DFT results

r²SCAN gives ZrNbRu$_{2}$ (P4/mmm) a lattice constant a of 3.191 Å and a unit-cell edge length c of 6.480 Å.

BEEF-vdW predicts that a PdAg$_{2}$(001) slab (Pnma) (film thickness 13.6 Å) has a WF of 4.77 eV.

GGA-PBEsol predicts that Ir3Sn4 (P-1) has a lattice constant a of 4.166 Å, a lattice parameter b of 5.553 Å, a unit-cell edge length c of 6.581 Å, a D$_{calc}$ of 12.58 g/cm^3, a ⟨d$_{NN}$⟩ of 2.663 Å and a mean separation ⟨d⟩ between iridium and its 8 closest neighbors of 2.750 Å.

HSE12 predicts that the (100) surface of FeCu8 (I4/mmm) (7.6 Å film) (remark: not the ground state) has a calculated bandgap of 0.00 eV.

PET-MAD-S 1.6 (machine-learned potential) gives Pt$_{2}$AgCu$_{4}$ (R3m) an average volume per atom of 13.6 Å^3/atom.

r²SCAN gives the point defect Bi$_\text{Sn}$ in Ta$_{2}$SnO$_{6}$ (C2/c) (1/4 substitution) a lattice constant a of 17.21 Å, a lattice parameter b of 4.869 Å, a unit-cell edge length c of 5.573 Å, a mean dopant-site bond length (CN = 4) of 2.236 Å and a relative variation of the volume per atom of -0.040 %.

optPBE-vdW predicts that Sc$_{2}$CuS$_{2}$Te$_{2}$O$_{14}$ (P$\bar{1}$) has a maximum atom-resolved spin moment of 0.612 μ_B.

PET-OMat-S (machine-learned potential) predicts that LaNiCuSi$_{2}$ (P4/nmm) has a B$_{0}$ of 113 GPa.

r²SCAN gives a lithium superoxide(001) slab (Pbca) (film thickness 7.4 Å) a surface energy σ of 0.40 J/m².

HSE gives MgTiZn$_{2}$ (Fm$\bar{3}$m) a calculated bandgap of 0.00 eV.

LDA gives a pyrite-type SiN$_{2}$(110) slab (film thickness 9.4 Å) (remark: doubtful: it includes the strain energy of another functional's geometry) a surface energy σ of 4.94 J/m².

PBEsol+U+D3(BJ)-ATM predicts that LiCaUF8 (I-4, tetragonal) has a calculated energy gap between occupied and unoccupied states of 3.139 eV.